Within r2SCAN, Li6Pd5As (lithium palladium arsenide) (C2/m) is found to have a net magnetic moment μ of 0.0 Bohr magnetons per atom.